Calculated properties

Formula & Space group & Case & Method & Calculated band gap [eV] \\
\hline
RuNi2Cu2Al5 & P4/mmm & (110) surface, 4.2 Å film & DFT-PBEsol & 0.00 \\